Computed values

[r²SCAN+rVV10] SrSb₂Te₄ (R3̄m, no. 166): magnetic moment = 0.00 μB/atom
[r2SCAN meta-GGA] Zn₂Pt₃O₈ (R3m, no. 160): shear modulus = 47 GPa, Young's modulus = 119 GPa
[r2SCAN meta-GGA] CoNi₆Cu (Fm3̄m, no. 225): volume = 10.6 Å³/atom
[r²SCAN+rVV10] AuGa (Pnma, no. 62): magnetic moment = 0.00 μB/atom
[isotropic Eliashberg theory in r²SCAN] SrRh2B2 (Fddd), spin-orbit: if heavy: superconducting temperature by isotropic Eliashberg theory = 0.0 K
[r²SCAN+rVV10] Tl₂TiOS₂ (P2₁/c, no. 14): density = 5.95 g/cm³, energy above competing phases = 65 meV/atom, cohesive energy = 4.51 eV/atom
[r2SCAN meta-GGA] Zr₈Al₄C₁₁ (R3̄m, no. 166): formation energy = -0.77 eV/atom
[r2SCAN meta-GGA] CuAgP4 (P21/c), (100) surface: surface energy = 0.42 J/m2
[r2SCAN meta-GGA] ScAlTeO₆ (P312, no. 149), temperature: 300: lattice thermal conductivity in its best direction at 300 K by the Boltzmann equation in r2SCAN = 15.56 W/(m K), mean lattice thermal conductivity with one isotope of each element at 300 K by the Boltzmann equation in r2SCAN = 14.55 W/(m K), share of the heat-carrying phonons' scattering that is by four-phonon collisions at 300 K by the Boltzmann equation in r2SCAN = 2.1 %, free path beyond which half of the heat is carried at 300 K by the Boltzmann equation in r2SCAN = 51.1 nm, lattice thermal conductivity along a at 300 K by the Boltzmann equation in r2SCAN = 15.56 W/(m K), lattice thermal conductivity along b at 300 K by the Boltzmann equation in r2SCAN = 15.56 W/(m K)
[r²SCAN+rVV10] YScTe₆ (Amm2, no. 38) (remark: with spin-orbit coupling): energy above competing phases = 51 meV/atom
[r2SCAN meta-GGA] Ni₃PtAl₄ (P4/mmm, no. 123): density = 8.01 g/cm³, energy above competing phases = 37 meV/atom, cohesive energy = 5.00 eV/atom, states at Fermi level = 0.39 per eV per atom
[r²SCAN+rVV10] α-stannous oxide, temperature: 300: share of the heat-carrying phonons' scattering that is by four-phonon collisions at 300 K by the Boltzmann equation in r2SCAN = 6.1 %, free path beyond which half of the heat is carried at 300 K by the Boltzmann equation in r2SCAN = 31.3 nm
[r2SCAN meta-GGA] FeNiPt (Imm2): magnetic moment = 1.39 μB/atom
[r²SCAN+rVV10] Li₂PbSiTe₄ (I4̄2m, no. 121), (110) face: surface energy = 0.36 J/m2
[DD-r²SCANH with spin-orbit coupling] Ba2AlNbO6 (Fm-3m): calculated band gap = 5.28 eV
[a model fitted to full electron-phonon transport (PBEsol, on bands fitted to HSE06's, with spin-orbit coupling)] PtGeS (P2₁3, no. 198), carriers: both: best power factor with holes, as a mean over directions, by a model fitted to full matrix elements = 59 μW/(cm K²)
[the Bethe-Salpeter equation (on r²SCAN's bands)] In₄Sn(PF₆)₄Cl₂ (C2, no. 5), gap: G0W0: binding energy of the lowest singlet exciton by the Bethe-Salpeter equation = 1.776 eV, separation of the lowest singlet from the first that isn't dark = 78 meV, height of the lowest singlet exciton above the lowest triplet = 1147.6 meV
[r2SCAN meta-GGA] scandium orthotantalate (P2₁/c, no. 14): static dielectric constant = 64.5
[r²SCAN, from the optical spectrum] Sr₃FeVReO₉ (P3m1, no. 156): plasma energy of the free electrons = 1.53 eV
[HSEsol] NaN₃H (P1, no. 1): magnetic moment = 0.00 μB/atom
[r²SCAN+U] LaCu₂O₄ (Ima2, no. 46): formation energy = -1.83 eV/atom
[r²SCAN+rVV10] OsTe₃ (Pnnm, no. 58), (001) face: surface energy = 0.66 J/m2
[r2SCAN meta-GGA] ordered Sr₄BeGe₀.₅Si₂.₅B₂O₁₄ (P2, no. 3): density = 4.00 g/cm³, energy above competing phases = 37 meV/atom, cohesive energy = 6.24 eV/atom
[PBEsol, from the optical spectrum] Sc₃S₄ (Cmmm, no. 65), wavelength: 1064, thickness: 10: plasma energy of the free electrons = 3.82 eV